Q: What does PBEsol give for SiC: 4H-SiC with 1 O added, and 2 C and 1 Si removed, in charge state +2, structure e5e927?
A: The energy referenced to the starting point is -2.62 eV.

Task: estimate the PBEsol result for Si: silicon with 1 O and 1 H added, and 1 Si removed, in charge state −1, structure f7caec.
Answer: energy referenced to the starting point -0.98 eV

Q: What does PBEsol give for BN: monolayer hexagonal BN with 3 Si added, structure f73345?
A: The energy referenced to the starting point is 1.27 eV.

Task: estimate the PBEsol result for HfO2: monoclinic HfO2 with 1 Mg and 1 O added, in charge state +2, structure 644dd8.
Answer: energy referenced to the starting point -0.31 eV

Q: What does PBEsol give for Al2O3: the α-Al2O3(0001) surface with 1 Cl, 1 F and 2 H added, and 1 O removed, structure a8e102?
A: The energy referenced to the starting point is -1.20 eV.

Q: What does DFT-r2SCAN give for MoSe2: monolayer MoSe2 with 1 C, 1 O and 1 H added, and 1 Se removed, structure 3e0b6e?
A: The energy referenced to the starting point is 0.71 eV.

Q: What does PBEsol give for SiO2: α-quartz with 2 N and 1 O added, structure 059825?
A: The energy referenced to the starting point is -1.36 eV.

Q: What does PBEsol give for Cu: the Cu(111) surface with 3 O and 3 H added, structure 2092c6?
A: The energy referenced to the starting point is -0.25 eV.

Task: estimate the PBEsol result for TiN: the TiN(001) surface with 1 Cl, 1 O and 1 H added, and 1 Ti removed, structure 558652.
Answer: energy referenced to the starting point 0.80 eV

Task: estimate the DFT-r2SCAN result for MgO: MgO with 2 B and 1 N added, and 1 Mg and 1 O removed, in charge state +1, structure 2a91cc.
Answer: energy referenced to the starting point -6.00 eV

Task: estimate the PBEsol result for ZrO2: monoclinic ZrO2 with 1 C and 2 Si added, and 2 Zr removed, structure 25587a.
Answer: energy referenced to the starting point -1.03 eV

Q: What does PBEsol give for MoTe2: monolayer MoTe2 with 1 N, 1 O and 1 H added, and 1 Mo removed, structure 02b780?
A: The energy referenced to the starting point is 0.35 eV.

Task: estimate the PBEsol result for InSe: monolayer InSe with 1 F and 2 O added, structure 0bca78.
Answer: energy referenced to the starting point -4.64 eV

Task: estimate the DFT-r2SCAN result for MoS2: monolayer MoS2 with 1 Cl, 1 N and 1 H added, and 1 S removed, structure 10de3e.
Answer: energy referenced to the starting point -6.11 eV